Compound; Space group; System; Method; Energy relative to the unstrained cell [meV/atom]; Mean in-plane stress, positive in tension [GPa]
W2Re; Fmmm; +2% biaxial strain in the (001) plane, other dimensions held; SevenNet-l3i5 (machine-learned potential); 27.51; 13.12
calcite-type AlBO3; R-3c; +3% biaxial strain in the (0001) plane, other dimensions held; vdW-DF-C09; 26.89; 16.73